DFT results

crystal	symmetry	system	method	remark	result
tetragonal Ce1 Cu1 O1 Te1	#129	(100) slab, 6.0 Å film	PBEsol	-	surface formation energy 0.72 J m-2
Mg4Pt5Cu	P4/mmm	(101) surface, 11.6 Å film	HSE06	doubtful	DOS within ~0.2 eV of E$_{F}$ 0.235 states/eV per atom
trigonal Hg1 Mg1 Te4 Zn2	#156	-	PBEsol	without LO-TO splitting	highest optical phonon frequency at Γ 272 cm^-1
Al1 Mn2 O6	-	film, in (10$\bar{1}$0) orientation,, about 8 Å thick (on the ordered crystal's own axes), with Zn for the outermost Mn	HSE06	-	DOS within ~0.2 eV of E$_{F}$ 0.154 states/eV per atom; maximum site-projected spin moment 2.516 μB
triclinic Cu2 In2 S5 Zn1	#1	Si$_{In}$ (site 1 of 2), 1 in 8	r²SCAN+D3(BJ)-ATM+SOC	-	calculated widest DOS gap near the Fermi level E$_{F}$ 0.449 eV; calculated energy gap between occupied and unoccupied states 0.000 eV
monoclinic Li1 Nb1 O3	#6	F$_{O}$ (2-fold site), 1 in 18	LDA	doubtful	cell spin magnetic moment 0.001 μB; maximum site-projected spin moment 0.000 μB
orthorhombic Au3 Pt1	#47	neutral Pt$_{Au}$ (next to 8 Au and 4 Pt), 32-atom cell	PBEsol	-	DOS within ~0.4 eV of E$_{F}$ 0.474 states/eV per atom
trigonal Hf1 S4 Se4 Sn3	#156	-	HSE06+D3(BJ)	-	calculated widest DOS gap near the Fermi level E$_{F}$ 1.370 eV; calculated energy gap between occupied and unoccupied states 1.370 eV
monoclinic Au2 O3 Si1	#9	-	MACE-MPA-0 (machine-learned potential)	-	cell volume per atom 15.0 Å^3/atom
tetragonal Ca1 Sc1 Se2	#123	-	HSE06	-	DOS within ~0.2 eV of E$_{F}$ 0.335 states/eV per atom; avg. Fermi velocity v$_{F}$ 6.758 10⁵ m/s
tetragonal Cu2 La1 O2 Te2 Y1	#99	P$_{Te}$ (site 2 of 2), 1 in 8	HSE06	-	calculated widest DOS gap near the Fermi level E$_{F}$ 1.850 eV; calculated energy gap between occupied and unoccupied states 0.000 eV
cubic Mo1 Nb2 W1	#216	-	PBEsol	without LO-TO splitting	highest optical phonon frequency at Γ 257 cm^-1
tetragonal Cu1 Ge2 La1 Ni1	#129	(100) slab, 6.3 Å film	vdW-DF2	doubtful: it includes the strain energy of another functional's geometry	surface formation energy 0.92 J m-2
orthorhombic Fe1 Nb1 Pt1 Ru1	#47	-	PBEsol	-	DOS within ~0.4 eV of E$_{F}$ 0.864 states/eV per atom; spin polarization ratio near the Fermi energy -17.95 %; maximum site-projected spin moment 1.814 μB
orthorhombic Cu2 Mg1 O4	#74	neutral Li$_{i}$, 28-atom cell	r²SCAN+rVV10	-	DOS within ~0.4 eV of E$_{F}$ 0.234 states/eV per atom; spin polarization ratio near the Fermi energy -54.20 %; cell spin magnetic moment 4.993 μB; maximum site-projected spin moment 0.976 μB
tetragonal C4 Nb1 Ta2 Ti1	#123	neutral Vac$_{C}$ (next to 1 Nb, 4 Ta and 1 Ti), 32-atom cell	r²SCAN+SOC	-	DOS within ~0.4 eV of E$_{F}$ 0.321 states/eV per atom
Co2C	Pnnm	(110) surface, 9.1 Å film	PBEsol	-	average nearest-neighbor distance ⟨d$_{NN}$⟩ 1.858 Å; slab thickness between the outermost nuclei 8.257 Å; shortest nearest-neighbor distance 1.821 Å
cubic Ni2 O4 Si1	#227	Cu$_{Si}$, 1 in 4	PBEsol	-	a 8.041 Å; ⟨d$_{NN}$⟩ (dopant site, 4-fold coordination) 1.930 Å; ΔV$_{atom}$/V$_{atom}$ 0.799 %
trigonal Ba1 Ca3 Pd8	#156	neutral Ca$_{Pd}$ (site 1 of 4), 36-atom cell, from the pure elements	PET-OMAD-S (machine-learned potential)	-	formation enthalpy 0.25 eV
hexagonal Se2 Ta1	#187	vanadium substitutional on tantalum (site 1 of 3), 1 in 12	r²SCAN+D3(BJ)	doubtful: the cells may be in different spin or electronic states, so their differences needn't come from the stated change	DOS within ~0.4 eV of E$_{F}$ 0.364 states/eV per atom; spin polarization ratio near the Fermi energy 0.69 %; cell spin magnetic moment 0.760 μB
monoclinic Bi2 In3 Sb1 Te9	#8	2D sheet, 1 layer	r²SCAN+D3(BJ)	-	cleaving energy 0.31 J m-2
trigonal C2 Ti1 W1	#157	-	r2SCAN	-	E$_{form}$ -0.07 eV/atom
C1 W2	-	film, in (11$\bar{2}$0) orientation,, about 10 Å thick	SG4	-	DOS within ~0.2 eV of E$_{F}$ 0.613 states/eV per atom
tetragonal Mg1 Ru2 Sn2	#127	(100) slab, 3.7 Å film	TM	doubtful	DOS within ~0.2 eV of E$_{F}$ 0.847 states/eV per atom